NiZnPbO$_{4}$ (space group Imma, orthorhombic) was studied in r2SCAN+U shifted to the HSE06 gap, where its refractive index at long wavelengths equals 2.17, its electronic permittivity equals 4.72, its refractive index at 589 nm equals 2.30, its birefringence at long wavelengths equals 0.090, its birefringence at 589 nm equals 0.084 and its onset of direct absorption at 1 per μm equals 2.53 eV.
Within r²SCAN, ScYCa$_{2}$Se$_{4}$ (space group P2/m, monoclinic) is found to have a mean Bader charge (Ca) of 1.43 e, a mean Bader charge (Y) of 1.78 e, a mean Bader charge (Sc) of 1.62 e and a mean Bader charge (Se) of -1.56 e.